DFT results

When phosphorus substituting for germanium (P_Ge) in alpha-quartz GeO2 in P3121, trigonal (q = +1, point group C2) is calculated with r2SCAN meta-GGA, the mean separation of the defect's phosphorus atom from 4 neighbouring oxygen atoms is 1.542 angstrom and the total spin magnetic moment is 0 Bohr magnetons. When an O atom (neighbours Ga at 1.83 Å (which has 4 O), Ga at 1.84 Å (4 O), Ga at 1.91 Å (4 O)) in amorphous gallium zinc oxide with an atomic Ga:Zn ratio of 5:1 (sample 5, generated by quenching, no defect introduced, smeared by 1 eV, energy axis anchored to the peak position measured for ZnO) is calculated with r2SCAN with a full core hole (remark: such values missed their lab check; a learned potential made the glass), the O K-edge XANES onset energy at σ = 0.25 Mb is 533.06 eV, the normalized first moment of the O K-edge XAS spectrum over 528–548 eV is 539.07 eV, the O K-edge XANES peak energy (peak 1 of 3) is 534.3 eV, the hν at the 2nd of 3 O K-edge absorption maxima is 538.2 eV and the O K-edge XANES peak position (peak 3 of 3) is 544.5 eV. When perovskite BaTiO3 with 1 Na for Ba and 1 Ta for Ti in 8 formula units (one quasi-random cell, stress-free, space group Cm, pseudocubic axes a ≤ b ≤ c, single domain at 0 K and fixed strain) is calculated with DFT-LDA (remark: the same calculation in r2SCAN+rVV10 missed its lab check; the cell is polar, so this may be a frozen ferroelectric's response), the static relative permittivity ε_r (lowest principal value) is 51.5, the middle eigenvalue of the static dielectric tensor is 81.4 and the largest principal static dielectric constant is 94.9. We ran r2SCAN ΔSCF on r2SCAN+rVV10 geometries on a C atom (in a molecule with no bond to the surface; bonded to 2 H, C and S) of intact adsorbed HexSH on Ru(0001) with 1 ML of H in fcc sites (coverage 0.99 × 10¹⁴ cm⁻²) (remark: its lab check passed, but had no case like this) and found that its C 1s core-level binding energy relative to E_F (calibrated against one experimental peak) is 285.07 eV. We ran r2SCAN meta-GGA on interstitial N in W2C in P-31m (most stable site, N takes a site of C and pushes that atom out, N next to 6 W, host C displaced off the lattice sites) (remark: rough, from a coarse k-mesh) and found that its V_rel is 4.0 Å^3. When BP (F-43m) with Ge on 1.56% of the B sites (6.7×10²⁰ cm⁻³) (periodic array of neutral dopants, at the undoped r2SCAN lattice, no spin-orbit coupling) is calculated with r2SCAN meta-GGA (remark: not checked against measurements), the E_F − E_C (undoped host with the same number of electrons in jellium) is 0.193 eV. We ran rev-vdW-DF2 on the loss of one H atom from adsorbed RhH(CO)4 to the Rh(111) surface, leaving Rh(CO)4* and H* (remark: this method missed its lab check; it probably has a faster way to split) and found that its transition-state energy relative to the gas-phase reactant is -3.70 eV. When an O atom (bonded to 4 In at 2.10 to 2.28 Å) in amorphous indium gallium oxide with an atomic In:Ga ratio of 3:1 (sample 6, generated by quenching, no defect introduced) is calculated with LAK on r2SCAN geometries (remark: such values missed their lab check; a learned potential made the glass), the ¹⁷O quadrupole coupling constant (C_Q) is 2.56 MHz. When a C atom (in C4H10Al; bonded to 2 H, C and Al; one of 2 alike) of reacted AlEt3 (split into C4H10AlF (with F from the slab, on F) and C2H5 (on Si)) on silicon (100) surface in the 2×1 reconstruction with one fluorine atom bonded to each dimer atom (coverage 0.85 × 10¹⁴ cm⁻²) is calculated with r2SCAN ΔSCF on r2SCAN+rVV10 geometries (remark: not checked against measurements; other products may be lower), the C 1s CLS (ref. C bonded to 2 H, C and Al in AlEt3 gas) is -0.43 eV, the ΔBE_initial(C 1s) vs. C bonded to 2 H, C and Al in gaseous triethylaluminum is 0.81 eV and the ΔBE_FS of C 1s relative to C bonded to 2 H, C and Al in gaseous TEAl is -1.24 eV. When Ar migration by the interstitial mechanism in TiSi in Pnma (in the fastest direction, along [010]) is calculated with r2SCAN+rVV10 + harmonic transition-state theory on rescaled r2SCAN geometries and vibrations (remark: not checked against measurements; the small cell strains the interstitial, raising its energy; the small cell strains the saddle, raising its energy; the barrier for three-dimensional diffusion is at rougher settings; one hop wasn't confirmed by a DFT saddle, so a barrier may be higher; most of the impurity would be trapped at vacancies, so a measured diffusivity would be lower), the base-10 logarithm of the diffusivity D (m²/s) at 100 °C is -24.9, the base-10 logarithm of the diffusivity D (m²/s) at 400 °C is -16.6, the base-10 logarithm of the diffusivity D (m²/s) at 800 °C is -12.8, the Arrhenius activation energy E_a of diffusion at 400 °C is 1.38 eV and the log₁₀[D₀/(m² s⁻¹)] at 400 °C is -6.3. When the band of the O-H stretch of hydrogen-bonded OH bonded to Hf and Si (one mode per cell) at the reacting site after the step Ge-O-H* + HfCl4 → Ge-O-HfCl3* + HCl (earlier: GeCl4 binds at O-H and loses Cl as HCl, then H2O replaces the grafted group's Cl with OH, releasing HCl (three times)) on α-cristobalite SiO2(101) surface with 4.9 single silanol groups per nm² (1.6 nm² per periodic cell) is calculated with rev-vdW-DF2 (remark: not checked against measurements; the product may have lower forms), the I_IR per cell (E ⊥ surface) is 1.2 km/mol. We ran ωB97X-D3(BJ) on the transition state of the gas-phase ligand exchange Ir(acac)(cod) + Al(CH3)3 → Ir(CH3)(cod) + Al(acac)(CH3)2 (singlet path, step 1 of 2; acac: acetylacetonate, cod: 1,5-cyclooctadiene) and found that its r(Al–O) for the bond made in the reaction is 1.96 angstrom and its Mayer bond order for the aluminum–oxygen bond established in the course of the reaction is 0.45. We ran r2SCAN+rVV10 on planar-constrained hexagonal h-AlN with 25% of the cations replaced by Mg and 12.5% by Ta (pinned to the wurtzite polymorph's (0001) surface mesh, biaxial in-plane strain of -3%, cation disorder from a single Al30Mg12Ta6N48 SQS) and found that its effective coordination number of aluminum is 3.4, its mean bond length around Al is 1.792 angstrom, its effective coordination number of tantalum is 3.7, its mean bond length around Ta is 1.908 angstrom, its effective coordination number of magnesium is 3.4 and its mean bond length around Mg is 1.905 angstrom. When substitutional F at the O site in a-InGaZnO with In:Ga:Zn = 2:2:1 (at an O site with original Zn–O bonds of 1.98 and 1.99 Å and In–O bonds of 2.13 and 2.33 Å, E_F at the CBM, referenced to ½F2 and ½O2) is calculated with HSE06 hybrid DFT (remark: a learned potential made the glass; not checked against measurements; one site in one model; includes a lasting rearrangement of the glass), the defect formation energy E^f[X^q] for q = +1 is -0.86 eV. We ran rev-vdW-DF2 on an antiparallel bilayer of GaSe-type AlS on HfS2 sliding from AbC AccA to AbC BaaB stacking (stacking listed bottom to top, anions in uppercase, layers strained to a common in-plane lattice constant) (remark: not checked against measurements; this method probably binds layers somewhat too strongly) and found that its interlayer binding energy (in AbC AccA stacking) is 18.00 meV/Å², its sliding barrier per unit cell out of AbC AccA stacking is 19.04 meV per unit cell, its ΔE_slide/A out of AbC AccA stacking is 1.705 meV/Å^2 and its ΔE_s per unit cell, starting from AbC BaaB stacking is 6.60 meV per unit cell. When the reaction H2(g) → H* + H* (dissociative adsorption) at the two atoms of one dimer (bare As and bare As) on clean AlAs(001)-c(4×4)β (the dimer is the middle one of its block, 1.28 nm² cell) is calculated with rev-vdW-DF2//r2SCAN+rVV10 (remark: r2SCAN+rVV10 missed its lab check on barriers; other bonds change too), the reverse activation barrier E_a(rev) is 0.80 eV.